Calculations on a neutral Ge vacancy (V_Ge) (site 2 of 2) in GST-427 (R3̄m) (52-atom cell, from the pure elements) with HSE (remark: doubtful: it includes the strain energy of another functional's geometry) yield an energy of formation of 0.3 eV.

Calculations on the (11-20) surface of Mo3MnAl2C2 (P3m1) (4.4 Å film) with HSE (remark: doubtful: it includes the strain energy of another functional's geometry) yield a surface energy per unit area of 2.4 J/m^2.